Calculations on an isolated pair of neutral He and Ag atoms (lowest electronic state found, the interaction energy over the bare nuclei's repulsion) with scalar-relativistic r²SCAN (remark: not checked against measurements) yield a screening function at an interatomic distance of 0.07 Å of 0.568, a screening function at an interatomic distance of 0.1 Å of 0.471, a screening function at an interatomic distance of 0.125 Å of 0.406, a screening function at an interatomic distance of 0.15 Å of 0.353, a screening function at an interatomic distance of 0.2 Å of 0.278 and a screening function at an interatomic distance of 0.25 Å of 0.226.
Calculations on a free pair of neutral hydrogen and platinum atoms (interaction energy as a fraction of the bare internuclear repulsion, lowest state identified) with scalar-relativistic r²SCAN (remark: not checked against measurements; lacks spin-orbit coupling, which matters here) yield a screening function at an interatomic distance of 0.45 Å of 0.0724, a screening function at an interatomic distance of 0.5 Å of 0.0584, a screening function at an interatomic distance of 0.6 Å of 0.0378, a screening function at an interatomic distance of 0.7 Å of 0.0241, a screening function at an interatomic distance of 0.8 Å of 0.0148 and a screening function at an interatomic distance of 0.9 Å of 0.00825.